Calculated properties

formula & symmetry & theory & result \\
\hline
V2ReS6 & Cm, No. 8 & HSEsol+SOC & density of electronic states g(E) within roughly 0.2 eV on either side of the Fermi level 0.301 states/eV per atom \\
K2PdF3I & Amm2 & r²SCAN & electron effective mass 0.92 m_e \\